Task: estimate the rev-vdW-DF2 result for gaseous NbCl4F in the saturated vapor over solid Nb4Cl16F4 (molecular crystal, space group P-1, 1 formula unit per primitive cell) (remark: this method missed its lab check on differences between like compounds; melting and decomposition are ignored; this functional's sublimation energies depend on the pseudopotentials).
Answer: mole fraction at T(P_vap = 1 Torr) 1

Task: estimate the rev-vdW-DF2 result for gaseous CuC8H17N2 in the saturated vapor over solid Cu2(iPr-amd)2 (molecular crystal, space group C2/c, 4 formula units per primitive cell) (remark: this method missed its lab check on differences between like compounds; melting and decomposition are ignored; this method overstates metal-organics' vapor pressures, on average over tenfold; a very soft mode may overstate the entropy and pressure; this functional's sublimation energies depend on the pseudopotentials).
Answer: mole fraction at T(P_vap = 1 Torr) 1.7e-16

Task: estimate the r2SCAN+rVV10//rev-vdW-DF2 result for gaseous GaC4Cl2H10NO in the saturated vapor over solid Ga2(dmae)2Cl4 (molecular crystal, space group P21/c, 2 formula units per primitive cell) (remark: the same calculation in rev-vdW-DF2 missed its lab check on differences between like compounds; melting and decomposition are ignored).
Answer: mole fraction at T(P_vap = 1 Torr) 0.31

Q: What does r2SCAN-D4//rev-vdW-DF2 give for gaseous GaC12H27O3 in the saturated vapor over solid Ga2(OtBu)6 (molecular crystal, space group P-1, 1 formula unit per primitive cell, hypothetical packing copied from the In analogue, an ordered model of a disordered crystal) (remark: the same calculation in rev-vdW-DF2 missed its lab check on differences between like compounds; melting and decomposition are ignored; this method overstates metal-organics' vapor pressures, on average over tenfold)?
A: The mole fraction at T(P_vap = 1 Torr) is 7.5e-07.

Task: estimate the r2SCAN-D4//rev-vdW-DF2 result for gaseous GaC4H13N2 in the saturated vapor over solid Ga2(C2H7N2)2(Me)4 (C2H7N2 has SMILES CN(C)[NH-]) (molecular crystal, space group P-1, 1 formula unit per primitive cell) (remark: the same calculation in rev-vdW-DF2 missed its lab check on differences between like compounds; melting and decomposition are ignored; this method overstates metal-organics' vapor pressures, on average over tenfold).
Answer: mole fraction at T(P_vap = 1 Torr) 1.1e-07

Q: What does r2SCAN+rVV10//rev-vdW-DF2 give for gaseous ZrC17H34O6 in the saturated vapor over solid Zr2(C8H13O3)2(OiPr)6 (C8H13O3 has SMILES CC([O-])=CC(=O)OC(C)(C)C) (molecular crystal, space group P-1, 2 formula units per primitive cell) (remark: the same calculation in rev-vdW-DF2 missed its lab check on differences between like compounds; melting and decomposition are ignored; a very soft mode may overstate the entropy and pressure)?
A: The mole fraction at T(P_vap = 1 Torr) is 0.46.

Task: estimate the r2SCAN-D4//rev-vdW-DF2 result for gaseous GaI3 in the saturated vapor over solid Ga2I6 (molecular crystal, space group P21/c, 2 formula units per primitive cell) (remark: the same calculation in rev-vdW-DF2 missed its lab check on differences between like compounds; melting and decomposition are ignored).
Answer: mole fraction at T(P_vap = 1 Torr) 0.60

Q: What does r2SCAN+rVV10//rev-vdW-DF2 give for gaseous WBr4S in the saturated vapor over solid W2Br8S2 (molecular crystal, space group P21/c, 2 formula units per primitive cell) (remark: the same calculation in rev-vdW-DF2 missed its lab check on differences between like compounds; melting and decomposition are ignored; the crystal's vibrations may need more k-points)?
A: The mole fraction at T(P_vap = 1 Torr) is 1.

Q: What does PBE0-D4//rev-vdW-DF2 give for gaseous Ti2(C6H15NSi)2(NMe2)4 in the saturated vapor over solid Ti2(C6H15NSi)2(NMe2)4 (C6H15NSi has SMILES CC(C)(C)[Si](C)(C)[N-2]) (molecular crystal, space group P21/c, 2 formula units per primitive cell) (remark: the same calculation in rev-vdW-DF2 missed its lab check on differences between like compounds; melting and decomposition are ignored; this method overstates metal-organics' vapor pressures, on average over tenfold)?
A: The mole fraction at T(P_vap = 1 Torr) is 1.

Task: estimate the r2SCAN-D4//rev-vdW-DF2 result for gaseous Cu(OAc) in the saturated vapor over solid Cu(OAc) (chain structure, space group P21/m, 4 formula units per primitive cell) (remark: the same calculation in rev-vdW-DF2 missed its lab check on differences between like compounds; melting and decomposition are ignored; this method overstates metal-organics' vapor pressures, on average over tenfold; a free molecule has an imaginary mode).
Answer: mole fraction at T(P_vap = 1 Torr) 1e-12

Task: estimate the r2SCAN+rVV10//rev-vdW-DF2 result for gaseous Cr2F4O4 in the saturated vapor over solid CrO2F2 (layered structure, space group P21/c, 4 formula units per primitive cell) (remark: the same calculation in rev-vdW-DF2 missed its lab check on differences between like compounds; melting and decomposition are ignored; the volume may be wrong, to judge by measurements; the crystal's bond lengths may be wrong, to judge by measurements).
Answer: mole fraction at T(P_vap = 1 Torr) 1.7e-19

Q: What does rev-vdW-DF2 give for gaseous Sn2C6H20O2 in the saturated vapor over solid Sn(Me)3(OH) (chain structure, space group P21, an ordered model of a disordered crystal) (remark: this method missed its lab check on differences between like compounds; melting and decomposition are ignored; this method overstates metal-organics' vapor pressures, on average over tenfold; this functional's sublimation energies depend on the pseudopotentials)?
A: The mole fraction at T(P_vap = 1 Torr) is 1.6e-07.

Task: estimate the PBE0-D4//rev-vdW-DF2 result for gaseous Ga2(C8H18As)2(Et)4 in the saturated vapor over solid Ga2(C8H18As)2(Et)4 (C8H18As has SMILES CC(C)(C)[As-]C(C)(C)C) (molecular crystal, space group P2/c, 2 formula units per primitive cell, hypothetical packing copied from the In analogue) (remark: the same calculation in rev-vdW-DF2 missed its lab check on differences between like compounds; melting and decomposition are ignored; this method overstates metal-organics' vapor pressures, on average over tenfold).
Answer: mole fraction at T(P_vap = 1 Torr) 1

Q: What does rev-vdW-DF2 give for gaseous ZnCl2 in the saturated vapor over solid ZnCl2 (framework structure, space group P21/c, 12 formula units per primitive cell) (remark: this method missed its lab check on differences between like compounds; melting and decomposition are ignored; this functional's sublimation energies depend on the pseudopotentials)?
A: The mole fraction at T(P_vap = 1 Torr) is 1.

Task: estimate the r2SCAN-D4//rev-vdW-DF2 result for gaseous Ta4Cl16F4 in the saturated vapor over solid Ta4Cl16F4 (molecular crystal, space group I-4, 1 formula unit per primitive cell) (remark: the same calculation in rev-vdW-DF2 missed its lab check on differences between like compounds; melting and decomposition are ignored).
Answer: mole fraction at T(P_vap = 1 Torr) 0.063

Task: estimate the r2SCAN+rVV10//rev-vdW-DF2 result for gaseous SnCl2 in the saturated vapor over solid SnCl2 (chain structure, space group Pnma, 4 formula units per primitive cell) (remark: the same calculation in rev-vdW-DF2 missed its lab check on differences between like compounds; melting and decomposition are ignored; the crystal's vibrations may need more k-points).
Answer: mole fraction at T(P_vap = 1 Torr) 0.72